Calculated properties

reduced-density amorphous InGaZnO₄ (ρ = 5.24 g cm⁻³), O atom (bonded to 1 In, 1 Ga and 1 Zn; 3.99 Å from the defect) at an O vacancy (charge 0; the missing O was bonded to 1 In, 1 Ga and 1 Zn; nearest metals Ga at 1.5 Å, Zn at 1.7 Å, In at 2.3 Å, Zn at 3.0 Å and Zn at 3.2 Å) / HSE06 on r2SCAN geometries (remark: such values missed their lab check; a learned potential made the glass; the structure isn't a minimum in HSE06) / quadrupole coupling C_Q of ¹⁷O 3.96 MHz